r2SCAN+rVV10 run on rhombohedral Na3Ag5Br8 in R-3m, no. 166 finished: electron density of states mass = 0.26 m_e, effective density of conduction states at 300 K = 3.4e+18 per cm³, distance to the next conduction band = 1.12 eV, hole mass = 0.70 m_e, hole density of states mass = 2.5 m_e, effective density of valence states at 300 K = 9.9e+19 per cm³
r2SCAN+rVV10 run on hexagonal ordered K2.5Na0.5P in P63/mmc, no. 194 finished: electron density of states mass = 0.18 m_e, effective density of conduction states at 300 K = 2e+18 per cm³, distance to the next conduction band = 0.73 eV, hole mass = 5.3 m_e, hole density of states mass = 15 m_e, effective density of valence states at 300 K = 1.5e+21 per cm³
r2SCAN run on triclinic CdGa2SeS3 in P1, no. 1 finished: electron density of states mass = 0.22 m_e, effective density of conduction states at 300 K = 2.7e+18 per cm³, distance to the next conduction band = 1.23 eV, hole mass = 1.1 m_e, hole density of states mass = 2.8 m_e, effective density of valence states at 300 K = 1.2e+20 per cm³
r2SCAN+rVV10 run on hexagonal ScHBrCl in P63mc, no. 186 finished: electron density of states mass = 7.5 m_e, effective density of conduction states at 300 K = 5.1e+20 per cm³, distance to the next conduction band = 0.00 eV, hole mass = 1.3 m_e, hole density of states mass = 2.1 m_e, effective density of valence states at 300 K = 7.7e+19 per cm³
r2SCAN run on Ag2TiV2S6 in C2/m finished: electron density of states mass = 3.3 m_e, effective density of conduction states at 300 K = 1.5e+20 per cm³, distance to the next conduction band of its spin = 0.34 eV, hole mass = 2.6 m_e, hole density of states mass = 3.9 m_e, effective density of valence states at 300 K = 2e+20 per cm³
r2SCAN+rVV10 run on monoclinic TlErP2Se6 in P21, no. 4 finished: electron density of states mass = 1.6 m_e, effective density of conduction states at 300 K = 5e+19 per cm³, distance to the next conduction band = 0.32 eV, hole mass = 1.0 m_e, hole density of states mass = 1.1 m_e, effective density of valence states at 300 K = 2.9e+19 per cm³
r2SCAN run on monoclinic Ba2(O2)F2 in P21/c, no. 14 finished: electron density of states mass = 1.8 m_e, effective density of conduction states at 300 K = 6.1e+19 per cm³, distance to the next conduction band = 0.28 eV, hole mass = 4.4 m_e, hole density of states mass = 6.2 m_e, effective density of valence states at 300 K = 3.9e+20 per cm³
r2SCAN+U run on tetragonal CuCoCrO4 in P4122, no. 91 finished: electron density of states mass = 0.56 m_e, effective density of conduction states at 300 K = 1.1e+19 per cm³, distance to the next conduction band of its spin = 0.05 eV, distance to the conduction bottom of the other spin = 2.54 eV, hole mass = 2.8 m_e, hole density of states mass = 2.8 m_e